Calculated properties

- tetragonal Pd7Cu (I4/mmm, #139), lattice fixed to that of Ag7Cu: SevenNet-l3i5 (machine-learned potential) Voigt–Reuss–Hill shear modulus 20.95 GPa, Hill Young's modulus EH 56.35 GPa, C11 74.00 GPa, C12 53.71 GPa, C13 53.40 GPa, C33 76.33 GPa
- LiTiRhSn (F-43m), on the lattice of LiZrRhSn: M06-SX calculated Eg (direct) 2.140 eV, harmonic average of the effective mass of holes over crystal directions 0.774 mₑ
- orthorhombic Hf8Co3Cu (C222, #21): r2SCAN DOS within ~0.4 eV of EF 0.995 states/eV per atom
- monoclinic MgSbSe2I (C2/m, #12): HSE06 calculated E_gap 1.9 eV
- orthorhombic Ba2HfSTe2Se (Immm, #71), ε_biax = +1.6% in the (010) plane, all other strains zero: HSE06 calculated E_gap 0.9 eV
- rhombohedral Mo2RuCo3 (R-3m, #166): r2SCAN magnetic moment per atom 0.9 μB/atom
- cubic RuAl2 (Fm-3m, #225): PBEsol V/N 16 Å³ per atom
- monoclinic Fe2Pt (C2/m, #12), under an applied pressure of 9 GPa: PBEsol+DMFT largest persistent d-electron local moment in the paramagnet 2.356 Bohr magnetons, max. instantaneous d moment 2.666 Bohr magnetons